Simulation summary

Si(100)-2×1:H, with a single H on every dimer atom, reaction Si-H* + EtOH → Si-OEt* + H2 (EtOH = ethanol), A = 1.18 nm², P = 10 Pa by transition-state theory on optB88-vdW//r²SCAN+rVV10 (remark: r2SCAN+rVV10 missed its lab check on sticking probabilities; with estimated vibrations) → log10 of the surface reaction rate constant relative to the adsorbed state, k in s⁻¹, T = 250 °C -0.8
gaseous Zr(OMe)⁻, triplet, anion of: methoxozirconium by ωB97X-D3(BJ) → ZPE correction 1.093 eV, lowest harmonic frequency 51 1/cm, harmonic wavenumber of the highest-frequency mode 3021 1/cm
surface step WOF4* + Si* → WOF3* + SiF* on the (110) face of tungsten by rev-vdW-DF2 (remark: this method missed its lab check) → activation barrier from reactants adsorbed at infinite separation 0.42 eV
tetragonal copper dialuminide (I4/mcm, No. 140), Au substituting for Al (Au_Al) by r2SCAN (remark: not checked against measurements) → dissolution energy of Au with elemental bulk Au and Al as reference states 0.14 eV
a-InGaZnO4 (low density, 4.75 g/cc), O atom (bonded to 2 In and 1 Ga at 1.82 to 2.22 Å), quenched structure 4, no defects by HSE06 on r²SCAN geometries (remark: such values missed their lab check; a learned potential made the glass; the sign means little, as η is near 1) → ¹⁷O C_Q 3.52 MHz
reaction chd* → cyclo[CH2CHCHCHCHCH]* + H* on Ru(0001) precovered with 1.9 (EtCp) per nm², 1.59 nm² cell, chd: 1,3-cyclohexadiene by harmonic transition-state theory on r²SCAN+rVV10//rev-vdW-DF2 (remark: the same calculation in rev-vdW-DF2 missed its lab check on clean surfaces' barriers; any barrier to entering the layer is left out; may be too fast, as any rise to the separated fragments isn't counted) → log10 of the reactive sticking coefficient at 300 °C, neglecting site blocking by the layer 0.0
surface reaction CHCHCCHCH(ads) → CHCHCCHC(ads) + H(ads) on C49-TiSi2(021) with Si termination (lattice parameters a < c < b) by optB88-vdW//rev-vdW-DF2 (remark: not checked against measurements) → reaction energy with each species adsorbed separately 0.29 eV
Cl substituting for Si at the metastable form of the coincidence interface of Si-terminated NiSi2(111) with O-terminated α-quartz SiO2(0001), substitutional solute on the Si sublattice at 1.1 Å from the interfacial plane, 0.88 nm² per solute, 7:4 supercell matching, rotation 19.1°, in-plane strain in SiO2 of 2.4% and 2.4% by r2SCAN (remark: not checked against measurements; an idealized interface, with no sites tried inside the SiO2; the partner has distorted; the clean interface may be only metastable; the solute relaxes over 1 Å off that site) → E_seg relative to a substitutional site in bulk NiSi2 (negative if bound) -1.66 eV
t-HfO2 (P42/nmc), film constrained in plane to the (001) net of the polar phase, biaxially strained by -2%, in its own energetically favored orientation by r²SCAN+rVV10 → Born effective charge Z* of Hf (average) 5.27 e, Born effective charge Z* of O (average) -2.64 e
single Al atom on freestanding pristine monolayer 1T-PtSe2, adsorbed state, 48-atom supercell of the sheet by HSE06+rVV10 on r²SCAN+rVV10 geometries (remark: the spin state depends on the k-mesh) → energy of the highest occupied state referenced to the atom-side vacuum level -4.73 eV, bottom empty electronic level, measured from the vacuum level on the side where the atom sits -4.32 eV
4H-SiC/SiO2 heterostructure formed on the polar faces, added F atom (bonded to 1 Si at 1.57 Å; 3.3 Å into the amorphous SiO2 from the interface at the Si face (0001) of 4H-SiC) at an O dangling bond (backed by one Si) with F in place of the O (charge 0; 3.3 Å into the amorphous SiO2 from the interface at the Si face (0001) of 4H-SiC) in a stack by HSE06 (remark: one small model of the interface) → ground-state intrinsic atomic orbital charge q_IAO of F -0.53 e
charge-compensated Al/Ga co-doped polar orthorhombic ZrO2 (Pca2_1) with Al on 3.12% and Ga on 3.12% of cation sites and vacancies on 1.56% of O sites, zero stress, single Zr30AlGaO63 SQS, single domain, axis 1 ∥ long axis, axis 3 ∥ P (fluorite reference) by r²SCAN+rVV10 (remark: not checked against measurements) → elastic constant C44 67 GPa, elastic constant C55 54 GPa, elastic constant C66 93 GPa
rupture of the Si–Br bond of the post-halogen-etch silicon model cluster Si(SiH3)3–Br by HF(aq), with 2 extra explicit water molecules and 1 M etchant, via an associative route by PBE0-D3(BJ)/SMD//B3LYP-D4 (remark: this method missed its lab check) → relative Gibbs energy of the pre-reactive complex (25 °C, separated reactants as zero) 31.3 kJ/mol, ΔG‡(TS1) vs. separated reactants (Si–F formation + H transfer, 25 °C) 37.0 kJ/mol, ΔG(INT) vs. separated reactants (adduct, 25 °C) 21.7 kJ/mol, Gibbs free energy of TS2 (Si–Br bond cleavage with H transfer) relative to the separated reactants at 25 °C 54.9 kJ/mol, Gibbs free energy of the product complex relative to the separated reactants at 25 °C 8.2 kJ/mol
cubic trimolybdenum silicide (Pm-3n, No. 223), molybdenum atoms randomly occupying silicon lattice sites, 25% of Si sites, equivalent to 6.2 per 100 total lattice sites by PBEsol → rms displacement u_rms of atoms from their lattice sites 0.03 angstrom, largest principal strain against the perfect crystal at equal volume (in any cell, uncertain by up to 2 points) 0.1 %
O interstitial in an electrode/dielectric/electrode stack of (010)-oriented monoclinic HfO2 between W(110), host: monoclinic HfO2, distance from electrode surface plane: 10.2 Å at interface 2, defects per unit area: 9.4×10¹³ cm⁻² by LAK (remark: one site in one model) → q at EF of the electrode -2 e, electrons donated by the defect to the electrode (Bader) -0.58, Bader charge of the O atom -1.34 e
reaction [Al(H2O)6]³⁺ + C3H6NO2⁻ ⇌ [Al(C3H7NO2)(OH)(H2O)4]²⁺ + H2O in aqueous solution, ligand, in any protonation state: β-alaninate by LC-ωPBE-D3(BJ)/SMD//B3LYP-D4 with no outer waters (remark: the same calculation in ωB97M-V/SMD missed its lab check; the method's mean absolute error on like measurements is 8.8 log units) → log10 of the stability constant at 25 °C 22.4
In-doped m-HfO2 (P21/c), 6.25 cat% In, with 1.56% compensating O vacancies, polar-phase (001) in-plane lattice, ε∥ = 0%, this phase in its lowest-energy epitaxial orientation, single quasirandom Hf30In2O63 supercell by r²SCAN+rVV10 (remark: not checked against measurements) → shortest axis of the pseudocubic unit cell 5.028 angstrom, middle pseudocubic lattice parameter 5.232 angstrom, largest of the three pseudocubic cell lengths 5.259 angstrom
gallium monoarsenide, Pb substituting for Ga (Pb_Ga), charge state +1, free-carrier scattering neglected, defect concentration 1 × 10²⁰ cm⁻³ by r²SCAN + T-matrix and Boltzmann transport (remark: this method missed its lab check on dopants that give free carriers; the defect's scattering is probably a little low) → lattice thermal conductivity at 300 K with a boundary scattering length of 20 nm 5.78 W/m·K, lattice thermal conductivity at 300 K with a boundary scattering length of 100 nm 11.0 W/m·K, lattice thermal conductivity at 300 K with a boundary scattering length of 1000 nm 17.4 W/m·K
interstitial Ta in amorphous W4N, geometry-optimized from the largest cavities, site average by r2SCAN (remark: a learned potential made the glass) → Bader charge of Ta at the transition state of the easiest hop 1.15 e, QTAIM atomic volume of Ta at the saddle point of the hop with the smallest migration barrier 14.0 Å3, magnetic moment of Ta at the easiest hop's saddle 0.0 Bohr magnetons, nearest-neighbor distance of Ta at the saddle point of the lowest-barrier hop 2.07 angstrom
gas-phase dissociative ionization e⁻ + HfCl2(OEt) → HfCl(OEt)⁺ + Cl + 2 e⁻ by r²SCAN-D4//ωB97X-D3(BJ) (remark: not checked against measurements) → 0 K thermochemical limit for the reaction 11.94 eV
Zn/Zr co-substituted wurtzite GaN with cation-site fractions of 8.33% Zn and 8.33% Zr, (0001) epitaxial film, 0% biaxial strain, alloy modeled by one Ga40Zn4Zr4N48 SQS by LDA (remark: not checked against measurements) → a-axis lattice parameter 3.197 angstrom, c-axis length 5.156 angstrom
gaseous GeI3⁻, singlet, anion of: triiodogermyl radical by ωB97X-D3(BJ) → germanium–iodine distance (centre to ligand) 2.637 angstrom, I–Ge–I valence angle 98 deg
bare (100)-oriented germanium surface with asymmetric dimers in a primitive (2×2) pattern, surface Ge atom (bonded to 3 Ge, and to Cl of the adsorbate; 0.7 Å below the adsorbate-free surface's top heavy atom) beside intact adsorbed MoO2Cl2, surface coverage 0.78 nm⁻² by r²SCAN on r²SCAN+rVV10 geometries → ground-state q_Bader(Ge) 0.24 e, Bader charge of Ge with the core hole (hole charge included) -0.01 e
amorphous phase of In-Ga-Zn-O with 1:1:2 cation stoichiometry, In atom (neighbours O at 2.09, 2.09, 2.28 and 2.34 Å; nearest metal Zn at 3.00 Å; 1.6 Å from the defect) with the most spin in its sphere at an O vacancy holding one H (charge 0; as H on metal; the missing O was bonded to 1 In and 2 Zn; nearest metals In at 1.6 Å, Zn at 2.2 Å, Zn at 2.4 Å, Zn at 3.1 Å and Ga at 3.4 Å) by HSE06 on r²SCAN geometries (remark: a learned potential made the glass; it may ionize in a larger cell; this form is never the stable one in HSE06) → spin-up minus spin-down s-electron count in the atomic PAW sphere 0.127 electrons, p-projected spin density integrated over the atomic PAW sphere 0.068 electrons, d spin density integrated over the atom's PAW sphere 0.011 electrons
sinoite (disilicon dinitride oxide), Ti substituting for Si (Ti_Si), charge -1, spin 1/2, about C1 symmetry, nucleus: Si with 1 O at 1.63 Å and 3 N at 1.67 to 1.74 Å, 3.23 Å from the atom with the most spin by DD-PBE0 on HSE06 geometries (remark: the isotropic part lacks core polarization) → ²⁹Si Fermi contact term -29.0 MHz, anisotropic ²⁹Si hyperfine constant b (A∥ = a + 2b) -1.43 MHz
one Sb atom on free-standing monolayer 1H-MoS2 with three empty S columns about one ring, where it lands, in a periodic sheet of 75 atoms by r²SCAN+rVV10 → energy of the highest occupied state referenced to the atom-side vacuum level -5.74 eV, bottom empty electronic level, measured from the vacuum level on the side where the atom sits -5.37 eV
amorphous In-Ga-Zn oxide (In:Ga:Zn = 5:1:3), O atom (bonded to 4 In; 3.02 Å from the defect) at interstitial H (charge +1; as a hydroxyl; nearest metals Zn at 2.3 Å, In at 2.6 Å, In at 2.7 Å, In at 2.7 Å and Zn at 3.0 Å) by r2SCAN (remark: not checked against measurements; a learned potential made the glass; without the cell's charged background, about 0.2 eV higher per unit of positive charge; with the core hole its sign may differ) → initial-state O 1s core-level binding energy shift relative to the O average in the defect-free film 0.09 eV, O 1s binding energy shift in the initial-state approximation, relative to the same atom without the defect 0.29 eV
amorphous TiO2 with 4.1 OH per nm², RuO4 adsorbed, 1.46 nm² cell, gas at 10 Pa by transition-state theory on ωB97M-V//r²SCAN+rVV10 (remark: not checked against measurements; one patch of a glass that a learned potential made) → base-10 logarithm of the equilibrium fractional coverage of the intact adsorbate at 250 °C, without reactions -7.3
B2H6 adsorbed on β-Si3N4(0001) with 6.0 OH and 6.0 NH per nm², coverage 0.67 per nm², intact by HSE06-D3//r²SCAN+rVV10 (remark: not checked against measurements; the surface is metastable, as it has a lower form) → electronic adsorption energy ΔE_ads, exothermic negative -0.31 eV
amorphous phase of In-Ga-Zn-O with 1:3:6 cation stoichiometry, O atom (neighbours Ga at 1.84 Å (which has 4 O), Zn at 2.04 Å (4 O), Zn at 2.06 Å (4 O), In at 2.20 Å (6 O); 3.68 Å from the defect) at an O vacancy (charge +2; the missing O was bonded to 2 In, 1 Ga and 1 Zn; nearest metals In at 2.0 Å, Zn at 2.2 Å, Ga at 2.3 Å, In at 2.7 Å and Zn at 3.3 Å) by HSE06 on r²SCAN geometries (remark: such values missed their lab check; a learned potential made the glass; includes a lasting rearrangement of the glass) → ¹⁷O C_Q -3.47 MHz, quadrupolar asymmetry parameter ηQ 0.49
(100) surface of LiF, reaction Li* + F* + CH4(g) → Li(CH3)* + HF(g) at a top Li atom (originally bonded to 5 F), 1.18 nm² slab cell by rev-vdW-DF2//r²SCAN+rVV10 (remark: not checked against measurements) → reaction energy of ligand uptake 3.58 eV
Mo growth on Mo(110) by thermal ALD, half-cycle A: Mo(CH2CHCHCH2)3, half-cycle B: H2O, doses: 10 Pa for 2 s then 100 Pa for 10 s, with 5 s purges by a mean-field microkinetic model on rev-vdW-DF2 (worse than guessing on published processes) (remark: this model missed its lab check; the precursor already loosens a ligand as it lands; the model has no sink for the precursor's carbon, so any that stays limits growth; saturation is unsure, as dense layers rebuild the surface; self-limited growth, with solid MoC favoured) → net Mo deposition per ALD cycle at 400 °C 0.38 atoms/nm²